When Co5Mn (Cmmm) is calculated with r2SCAN, the 450 nm reflectance is 57 %, the 550 nm reflectance is 57 %, the 633 nm reflectance is 53 % and the 650 nm reflectance is 53 %.
We ran r2SCAN on Au6RhZr2 (C2/m) and found that its 450 nm reflectance is 50 %, its 550 nm reflectance is 53 %, its 633 nm reflectance is 53 % and its 650 nm reflectance is 53 %.
We ran r2SCAN on Ni20Sc3P6 (Fm-3m) and found that its 450 nm reflectance is 52 %, its 550 nm reflectance is 50 %, its 633 nm reflectance is 51 % and its 650 nm reflectance is 51 %.
We ran r2SCAN on Ga2Rh4ScY (P4/mmm) and found that its 450 nm reflectance is 46 %, its 550 nm reflectance is 39 %, its 633 nm reflectance is 58 % and its 650 nm reflectance is 59 %.
When LaY2AlO (P4/mmm) is calculated with r2SCAN, the 450 nm reflectance is 57 %, the 550 nm reflectance is 58 %, the 633 nm reflectance is 63 % and the 650 nm reflectance is 64 %.
When Sn3In4Ba (P4/mmm) is calculated with r2SCAN, the 450 nm reflectance is 67 %, the 550 nm reflectance is 65 %, the 633 nm reflectance is 61 % and the 650 nm reflectance is 61 %.
When Ho5Ni2Bi (I4/mcm) is calculated with r2SCAN, the 450 nm reflectance is 42 %, the 550 nm reflectance is 50 %, the 633 nm reflectance is 53 % and the 650 nm reflectance is 53 %.
When BaAlGeF (P4/nmm) is calculated with r2SCAN, the 450 nm reflectance is 47 %, the 550 nm reflectance is 34 %, the 633 nm reflectance is 31 % and the 650 nm reflectance is 31 %.
When Al3Ga4MgBa2 (P-4m2) is calculated with r2SCAN, the 450 nm reflectance is 59 %, the 550 nm reflectance is 58 %, the 633 nm reflectance is 55 % and the 650 nm reflectance is 54 %.
We ran r2SCAN on Al4Ag3 (Imm2) and found that its 450 nm reflectance is 76 %, its 550 nm reflectance is 76 %, its 633 nm reflectance is 74 % and its 650 nm reflectance is 74 %.
When Ga6Rh4Ca (P-6m2) is calculated with r2SCAN, the 450 nm reflectance is 60 %, the 550 nm reflectance is 59 %, the 633 nm reflectance is 60 % and the 650 nm reflectance is 61 %.
When Al4Ir5Sc (P4/mmm) is calculated with r2SCAN, the 450 nm reflectance is 40 %, the 550 nm reflectance is 42 %, the 633 nm reflectance is 47 % and the 650 nm reflectance is 49 %.
When Al2Ag4Mg (I4/mmm) is calculated with r2SCAN, the 450 nm reflectance is 66 %, the 550 nm reflectance is 71 %, the 633 nm reflectance is 69 % and the 650 nm reflectance is 68 %.
We ran r2SCAN on Sc4AuSiC2 (P-6m2) and found that its 450 nm reflectance is 57 %, its 550 nm reflectance is 55 %, its 633 nm reflectance is 55 % and its 650 nm reflectance is 54 %.
We ran r2SCAN on AlNbY (P4/nmm) and found that its 450 nm reflectance is 48 %, its 550 nm reflectance is 50 %, its 633 nm reflectance is 51 % and its 650 nm reflectance is 51 %.
When Ru2CoTa (P4/mmm) is calculated with r2SCAN, the 450 nm reflectance is 62 %, the 550 nm reflectance is 60 %, the 633 nm reflectance is 59 % and the 650 nm reflectance is 58 %.
When half-Heusler SnIrTi is calculated with r2SCAN, the 450 nm reflectance is 52 %, the 550 nm reflectance is 58 %, the 633 nm reflectance is 56 % and the 650 nm reflectance is 55 %.
We ran r2SCAN on Ru5VTa2 (Pbam) and found that its 450 nm reflectance is 59 %, its 550 nm reflectance is 59 %, its 633 nm reflectance is 56 % and its 650 nm reflectance is 56 %.
When Ru2CaBaSi2 (P4mm) is calculated with r2SCAN, the 450 nm reflectance is 38 %, the 550 nm reflectance is 39 %, the 633 nm reflectance is 37 % and the 650 nm reflectance is 36 %.
When Pd2Mg5Y (Immm) is calculated with r2SCAN, the 450 nm reflectance is 65 %, the 550 nm reflectance is 71 %, the 633 nm reflectance is 76 % and the 650 nm reflectance is 76 %.
We ran r2SCAN on GaNbRu2 (P4/mmm) and found that its 450 nm reflectance is 55 %, its 550 nm reflectance is 58 %, its 633 nm reflectance is 56 % and its 650 nm reflectance is 55 %.
When Bi3Y4P (Cmmm) is calculated with r2SCAN+rVV10, the 450 nm reflectance is 39 %, the 550 nm reflectance is 35 %, the 633 nm reflectance is 38 % and the 650 nm reflectance is 38 %.
We ran r2SCAN on Ti2Sc2C3 (C2/m) and found that its 450 nm reflectance is 37 %, its 550 nm reflectance is 39 %, its 633 nm reflectance is 41 % and its 650 nm reflectance is 42 %.
When SrRhGa (Pnma) is calculated with r2SCAN, the 450 nm reflectance is 48 %, the 550 nm reflectance is 53 %, the 633 nm reflectance is 56 % and the 650 nm reflectance is 56 %.
When Cu5Pd4Rh (P4/mmm) is calculated with r2SCAN, the 450 nm reflectance is 58 %, the 550 nm reflectance is 61 %, the 633 nm reflectance is 63 % and the 650 nm reflectance is 63 %.
We ran r2SCAN+rVV10 on AgTeCl (C2/m) and found that its 450 nm reflectance is 19 %, its 550 nm reflectance is 27 %, its 633 nm reflectance is 23 % and its 650 nm reflectance is 22 %.
When ZnPd4Y5 (P4/mmm) is calculated with r2SCAN, the 450 nm reflectance is 33 %, the 550 nm reflectance is 48 %, the 633 nm reflectance is 57 % and the 650 nm reflectance is 58 %.
When Sc6PSe2S3 (C2/m) is calculated with r2SCAN, the 450 nm reflectance is 12 %, the 550 nm reflectance is 27 %, the 633 nm reflectance is 50 % and the 650 nm reflectance is 53 %.
When RhNbP (P-62m) is calculated with r2SCAN, the 450 nm reflectance is 47 %, the 550 nm reflectance is 47 %, the 633 nm reflectance is 58 % and the 650 nm reflectance is 57 %.
When RuIr3Ga4 (Pmmm) is calculated with r2SCAN, the 450 nm reflectance is 44 %, the 550 nm reflectance is 44 %, the 633 nm reflectance is 47 % and the 650 nm reflectance is 47 %.
When Sc2CuZn5 (Cmcm) is calculated with r2SCAN, the 450 nm reflectance is 39 %, the 550 nm reflectance is 58 %, the 633 nm reflectance is 67 % and the 650 nm reflectance is 69 %.
We ran r2SCAN on ZnAu3Mg (P2_1/m) and found that its 450 nm reflectance is 65 %, its 550 nm reflectance is 79 %, its 633 nm reflectance is 82 % and its 650 nm reflectance is 83 %.